{"formula": "PrMn2Si2", "sg": "I4/mmm", "xc": "r2SCAN", "interband ε_2 averaged over 800–2500 nm": 20}